Computed values

Q: What does DFT-r2SCAN give for ordered Hf0.5Zr0.5AsTe (No. 44)?
A: The states at the Fermi level is 0.12 per eV per atom.

Task: estimate the DFT-r2SCAN result for Ni3RhZn4 (No. 47).
Answer: nearest neighbours (Ni–Zn) 2.45 Å and nearest neighbours (Rh–Zn) 2.51 Å

Q: What does DFT-r2SCAN give for Cu2Sc2O5 (No. 33)?
A: The largest spin moment within a sphere is 0.64 μB, the mean spin splitting in the top 1 eV of filled states is 0.003 eV, the mean spin splitting in the bottom 1 eV of empty states is 0.00 eV and the best other order less best altermagnet is 0.7 meV per magnetic atom.

Task: estimate the DFT-r2SCAN result for Ta4Ir5 (No. 139).
Answer: plasma frequency 3.28 eV, rms Fermi velocity 3.21 ×10⁵ m/s, resistivity times mean free path 16.2 ×10⁻¹⁶ Ω m², lowest plasma frequency 2.73 eV, highest plasma frequency 4.15 eV and resistivity times mean free path along best axis 10.6 ×10⁻¹⁶ Ω m²

Task: estimate the r²SCAN+rVV10 result for LaAuBi (No. 194).
Answer: electrons per atom (filled shells, La 5d) 2.1, band centre from the Fermi level (filled shells, La 5d) -2.69 eV, electrons per atom (filled shells, La 4f) 0.2, band centre from the Fermi level (filled shells, La 4f) -2.11 eV, electrons per atom (filled shells, Au 5d) 9.6 and band centre from the Fermi level (filled shells, Au 5d) -4.93 eV

Q: What does r²SCAN+rVV10 give for 2H-TaSe2 (P63/mmc)?
A: The electron density of states mass is 4.6 m_e, the effective density of conduction states at 300 K is 2.5e+20 per cm³, the distance to the next conduction band of its spin is 0.00 eV, the hole mass is 1.4 m_e, the hole density of states mass is 4.7 m_e and the effective density of valence states at 300 K is 2.5e+20 per cm³.

Q: What does DFT-r2SCAN give for Fe3SnGe (No. 166)?
A: The sizes of spin moments (with spin-orbit coupling, Fe) is 2.56 μB, the sizes of spin moments (with spin-orbit coupling, Ge) is 0.16 μB and the net spin moment (with spin-orbit coupling) is 7.07 μB per formula unit.

Q: What does DFT-r2SCAN give for MgIrPdGa (No. 216)?
A: The nearest neighbours (Ir–Ga) is 2.65 Å and the nearest neighbours (Mg–Pd) is 2.65 Å.

Q: What does DFT-r2SCAN give for ordered Ta0.5Nb2.5W2 (No. 123)?
A: The elastic constant (C11) is 345 GPa, the elastic constant (C12) is 172 GPa, the elastic constant (C13) is 172 GPa, the elastic constant (C33) is 335 GPa, the elastic constant (C44) is 47.2 GPa and the elastic constant (C66) is 47.5 GPa.

Q: What does DFT-r2SCAN give for Ta3Nb2Au (No. 123)?
A: The formation energy is -0.03 eV per atom.

Q: What does r²SCAN+rVV10 give for W2Se3S (P-6m2)?
A: The electron effective mass is 0.43 electron masses.

Q: What does DFT-r2SCAN give for ordered Zr0.5Ti0.5Co (No. 63)?
A: The formation energy is -0.33 eV per atom.

Q: What does DFT-r2SCAN give for Ag2SiS3 (No. 15)?
A: The electron density of states mass is 0.24 m_e, the effective density of conduction states at 300 K is 2.9e+18 per cm³, the distance to the next conduction band is 0.76 eV, the hole mass is 1.3 m_e, the hole density of states mass is 2.2 m_e and the effective density of valence states at 300 K is 8e+19 per cm³.

Task: estimate the DFT-r2SCAN result for Gd2YMg3RhIr2 (Amm2).
Answer: mean Bader basin volume (Gd) 18.4 Å³, mean Bader basin volume (Y) 16.0 Å³, mean Bader basin volume (Mg) 6.9 Å³, mean Bader basin volume (Rh) 39.9 Å³ and mean Bader basin volume (Ir) 36.2 Å³

Task: estimate the DFT-r2SCAN result for NiPt3Cu4 (No. 71).
Answer: formation energy -0.13 eV per atom

Q: What does DFT-HSE06 give for Pd3SbAs (No. 12)?
A: The calculated band gap is 0.00 eV.